Simulation summary

Within GGA-PBEsol, the Ni$_2$GeSi(010) surface (#11) (t$_{film}$ = 6.8 Å) (remark: doubtful: the k-mesh, or the interpolation on it, may be too coarse) is found to have a DOS near E$_F$ (about ±0.2 eV) of 0.429 states/eV per atom.

Within GGA-PBE, the Ta$_2$C(001) surface (#227) (t$_{film}$ = 6.6 Å) is found to have a DOS near E$_F$ (about ±0.2 eV) of 0.689 states/eV per atom.

Within WC, the ZnGePAs(11-20) surface (#160) (t$_{film}$ = 6.0 Å) is found to have a DOS near E$_F$ (about ±0.2 eV) of 0.419 states/eV per atom.

A film with its surfaces parallel to the (001) planes of NiZr (approximately 8 Å thick) was studied in r²SCAN, where its DOS near E$_F$ (about ±0.2 eV) equals 0.853 states/eV per atom.

Within GGA-PBE, a 2D form of ZrHfS$_3$Te (#8) (2-layer) (remark: doubtful) is found to have a DOS near E$_F$ (about ±0.2 eV) of 0.110 states/eV per atom.

The (001) surface of TaSi2 (I4/mmm) (4.1 Å film) was studied in GGA-PBE, where its DOS near E$_F$ (about ±0.2 eV) equals 0.787 states/eV per atom.

The (101) surface of TiV4Si3 (I4/mcm) (10.6 Å film) was studied in LDA, where its DOS near E$_F$ (about ±0.2 eV) equals 0.888 states/eV per atom.

the Pd(111) surface (t$_{film}$ = 17.9 Å) was studied in PW91, where its DOS near E$_F$ (about ±0.2 eV) equals 2.114 states/eV per atom.

B33 NiTi (Cmcm) was studied in r²SCAN, where its DOS near E$_F$ (about ±0.2 eV) equals 0.540 states/eV per atom and its Fermi-surface average of v$_F$ equals 2.470 10⁵ m/s.

Within GGA-PBE, TaWO4 (Cmmm) is found to have a DOS near E$_F$ (about ±0.2 eV) of 0.510 states/eV per atom.

MnCrTe$_2$ (#164) was studied in GGA-PBE, where its DOS near E$_F$ (about ±0.2 eV) equals 0.618 states/eV per atom, its Fermi-surface average of v$_F$ equals 3.618 10⁵ m/s, its near-E$_F$ spin polarization equals 10.68 % and its maximum local spin moment equals 3.819 Bohr magnetons.

The (110) surface of WMo2 (I4/mmm) (4.4 Å film) was studied in GGA-PBEsol, where its DOS near E$_F$ (about ±0.2 eV) equals 0.967 states/eV per atom.

A sheet of YCl (R-3m) (1 layer) was studied in rev-vdW-DF2, where its DOS near E$_F$ (about ±0.2 eV) equals 1.628 states/eV per atom.

MoZrN$_2$ (#187) was studied in GGA-PBEsol, where its DOS near E$_F$ (about ±0.2 eV) equals 0.256 states/eV per atom, its Fermi-surface average of v$_F$ equals 2.565 10⁵ m/s, its G$_{VRH}$ equals 179.2 GPa, its Young's modulus E in the Hill approximation equals 448.5 GPa, its c$_{11}$ equals 518.7 GPa and its c$_{12}$ equals 174.9 GPa.

MoSi$_3$C$_4$ (#156) was studied in rev-vdW-DF2, where its DOS near E$_F$ (about ±0.2 eV) equals 0.170 states/eV per atom.

IrTiSi$_2$ (#31) was studied in r²SCAN, where its DOS near E$_F$ (about ±0.2 eV) equals 0.464 states/eV per atom.